With MACE-MPA-0 (machine-learned potential), we obtain for Sr2SbPO6 (#225) a lowest zone-center optical phonon frequency (negative if imaginary) of -125.3 cm-1.